## Sc2SnSb (Cmcm)
OFR2 results
density of states within about 0.2 eV of the Fermi level: 0.384 states/eV per atom

## C6Br4O6Ru2 (C2/m), +1.2% shear strain between [100] and [010]
rVV10 results
remark: doubtful
mean electron effective mass: 3.26 m_e